Q: What does LDA on PBEsol geometries give for a random distribution of tantalum vacancies in TaN (space group Fm-3m) (Ta-site fraction 24%, overall site fraction 12.0/100) (remark: the perfect host distorts too)?
A: The DOS at E_F is 0.20 states/(eV atom).

Task: estimate the RPBE on rescaled r²SCAN geometries result for an unsupported Ø 1.46 nm nanowire with [100] axial orientation, made of RhAl (space group Pm-3m) (wire stoichiometry Al19Rh19, 38 atoms in the 1D unit cell).
Answer: DOS at E_F 0.269 states/(eV atom)

Task: estimate the PBEsol on rescaled r²SCAN geometries result for a self-supporting film (orientation (001), thickness 3.06 nm) of NiSi (space group Pnma) (44-atomic-layer slab, Si-terminated on both sides, unrelaxed spacing of 0.59 Å to the subsurface Ni layer) (remark: a slightly lower magnetic state may exist).
Answer: DOS at E_F 0.333 states/(eV atom)

Q: What does RPBE on rescaled r²SCAN geometries give for a self-supporting film (orientation (100), thickness 1.24 nm) of CoSi2 (space group Fm-3m) (ordered array of 7.1 hydrogen adatoms per nm² on the upper face of 9 atomic layers ending in silicon on both sides)?
A: The density of states at the Fermi energy per conductor atom is 0.420 states/(eV atom).

Task: estimate the RPBE on rescaled r²SCAN geometries result for a free-standing 0.66 nm thick (100) film of CoSi (space group P213) (12 atomic layers, both faces Co/Si-terminated and cut 0.87 Å above the next Co/Si layer, with 5.2 F atoms/nm² adsorbed in an ordered layer on the top face) (remark: functionals differ widely on its moments).
Answer: density of states at the Fermi energy per conductor atom 0.437 states/(eV atom)

Q: What does LDA on PBEsol geometries give for a random distribution of aluminum vacancies in Al3Sc (space group Pm-3m) (Al-site fraction 8%, overall site fraction 5.8/100)?
A: The DOS at E_F is 0.39 states/(eV atom).

Q: What does RPBE on rescaled r²SCAN geometries give for a self-supporting film (orientation (100), thickness 1.94 nm) of RuAl (space group Pm-3m) (atomic layers: 13, termination: Al on both faces)?
A: The DOS at E_F is 0.682 states/(eV atom).

Q: What does PBEsol on rescaled r²SCAN geometries give for an unsupported Ø 0.48 nm nanowire with [110] axial orientation, made of WSi2 (space group I4/mmm) (wire stoichiometry W2Si4, 6 atoms in the 1D unit cell) (remark: partly reconstructed from the ideal cut; run without spin, though it may be magnetic)?
A: The DOS at E_F is 0.541 states/(eV atom).

Task: estimate the DFT (r2SCAN) result for a self-supporting film (orientation (111), thickness 0.73 nm) of Mo (space group Im-3m) (slab of 8 atomic layers, ordered Cl adlayer (5.8 atoms/nm²) on the top surface).
Answer: density of states at the Fermi energy per conductor atom 0.869 states/(eV atom)

Task: estimate the LDA on PBEsol geometries result for randomly distributed Cl_N substitutional defects in TiN (space group Fm-3m) (N-site fraction 12%, overall site fraction 5.8/100).
Answer: DOS at E_F 0.46 states/(eV atom)

Q: What does PBEsol on rescaled r²SCAN geometries give for an unsupported Ø 0.45 nm nanowire with [0001] axial orientation, made of Pd2Si (space group P-62m) (wire stoichiometry Pd2Si2, 4 atoms in the 1D unit cell) (remark: partly reconstructed from the ideal cut)?
A: The electronic DOS per atom at the Fermi energy (smearing applied, Fermi energy in the bandgap) is 0.0023 states/(eV atom).

Task: estimate the DFT (r2SCAN) result for a self-supporting film (orientation (101), thickness 3 nm) of CuAl2 (space group I4/mcm) (48-atomic-layer slab, Al-terminated on both sides, unrelaxed spacing of 0.34 Å to the subsurface Cu layer).
Answer: DOS at E_F 0.310 states/(eV atom)

Task: estimate the DFT (PBEsol) result for H atoms randomly occupying interstitial sites in Ti (space group P63/mmc) (c = 3.1/100 per lattice site).
Answer: DOS at E_F 1.0 states/(eV atom)

Q: What does DFT (PBEsol) give for randomly placed O atoms on C sites in WC (space group P-6m2) (5.9 per 100 lattice sites, or 12% of the C sites)?
A: The DOS at E_F is 0.24 states/(eV atom).

Task: estimate the PBEsol on rescaled r²SCAN geometries result for a self-supporting film (orientation (100), thickness 0.77 nm) of Ir (space group Fm-3m) (slab of 4 atomic layers, ordered F adlayer (6.7 atoms/nm²) on the top surface).
Answer: density of states at the Fermi energy per conductor atom 1.34 states/(eV atom)

Q: What does DFT (r2SCAN) give for a free-standing 0.18 nm thick (010) film of Ni2Si (space group Pnma) (1 atomic layer) (remark: magnetic here, unlike the bulk, perhaps spuriously)?
A: The DOS at E_F is 0.437 states/(eV atom).

Q: What does PBEsol + non-self-consistent spin-orbit coupling on rescaled r²SCAN geometries give for an unsupported Ø 0.86 nm nanowire with [111] axial orientation, made of W (space group Im-3m) (periodic cell containing 10 atoms)?
A: The DOS at E_F is 1.03 states/(eV atom).

Q: What does LDA on PBEsol geometries give for a random distribution of nitrogen vacancies in ZrN (space group Fm-3m) (N-site fraction 24%, overall site fraction 12.0/100)?
A: The DOS at E_F is 0.41 states/(eV atom).

Q: What does LDA on PBEsol geometries give for anti-site disordering in TaSi2 (space group P6222) (chemical long-range order 0.90 on a scale from 0 for random to 1 for ordered)?
A: The DOS at E_F is 0.36 states/(eV atom) and the total energy per atom referenced to the perfect lattice is 0.126 eV/atom.

Task: estimate the RPBE on rescaled r²SCAN geometries result for a free-standing 0.57 nm diameter [100] nanowire of RuSi (space group Pm-3m) (6 atoms per repeat, as Ru3Si3).
Answer: DOS at E_F 0.470 states/(eV atom)

Q: What does LDA on PBEsol geometries give for a random distribution of gold vacancies in AuAl (space group P21/m) (Au-site fraction 12%, overall site fraction 6.0/100) (remark: the perfect host distorts too; a cell changed shape, which a film might not allow)?
A: The DOS at E_F is 0.25 states/(eV atom).

Task: estimate the r²SCAN on PBEsol geometries result for antisite disorder in HfSi2 (space group Cmcm) (long-range order parameter 0.76, where 1 is ordered and 0 random) (remark: the lattice partly rebuilt itself on relaxing).
Answer: DOS at E_F 0.30 states/(eV atom) and total energy per atom referenced to the perfect lattice 0.233 eV/atom

Q: What does r²SCAN on PBEsol geometries give for randomly distributed Al_Lu substitutional defects in Al3Lu (space group Pm-3m) (Lu-site fraction 23%, overall site fraction 5.8/100)?
A: The DOS at E_F is 0.35 states/(eV atom).

Task: estimate the LDA on PBEsol geometries result for structurally amorphous Ir80N20 (melted and then quenched) (remark: some light atoms bonded to each other; a learned potential made the glass).
Answer: density of states at the Fermi energy N(E_F) 0.89 states/(eV atom)

Task: estimate the LDA on PBEsol geometries result for randomly distributed Si_Rh substitutional defects in Rh (space group Fm-3m) (c = 2.9/100 per lattice site).
Answer: DOS at E_F 1.2 states/(eV atom)

Q: What does RPBE on rescaled r²SCAN geometries give for a self-supporting film (orientation (010), thickness 1.09 nm) of TiSi (space group Pnma) (number of atomic layers N = 6)?
A: The DOS at E_F is 0.626 states/(eV atom).

Q: What does r²SCAN on PBEsol geometries give for antisite disorder in Ti3Al (space group P63/mmc) (long-range order parameter 0.00, where 1 is ordered and 0 random)?
A: The DOS at E_F is 0.84 states/(eV atom) and the total energy per atom referenced to the perfect lattice is 0.108 eV/atom.

Task: estimate the DFT (PBEsol) result for a random distribution of aluminum vacancies in TiAl (space group P4/mmm) (Al-site fraction 24%, overall site fraction 11.8/100) (remark: the lattice partly rebuilt itself on relaxing; a cell changed shape, which a film might not allow).
Answer: DOS at E_F 0.96 states/(eV atom)

Q: What does LDA on PBEsol geometries give for randomly distributed Si_Mo substitutional defects in MoSi2 (space group I4/mmm) (Mo-site fraction 37%, overall site fraction 12.2/100) (remark: the lattice partly rebuilt itself on relaxing)?
A: The DOS at E_F is 0.33 states/(eV atom).

Q: What does PBEsol on rescaled r²SCAN geometries give for a self-supporting film (orientation (100), thickness 0.66 nm) of Ta (space group Im-3m) (number of atomic layers N = 4)?
A: The DOS at E_F is 1.33 states/(eV atom).

Task: estimate the DFT (r2SCAN) result for a free-standing 1.21 nm thick (110) film of NiAl (space group Pm-3m) (6 atomic layers, with 8.6 Cl atoms/nm² adsorbed in an ordered layer on the top face).
Answer: density of states at the Fermi energy per conductor atom 0.437 states/(eV atom)

Task: estimate the PBEsol on rescaled r²SCAN geometries result for a self-supporting film (orientation (100), thickness 1.71 nm) of PtAl (space group P213) (thickness 14 atomic layers, two mixed Al/Pt surfaces, each cut 0.92 Å above the underlying Al/Pt layer).
Answer: DOS at E_F 0.167 states/(eV atom)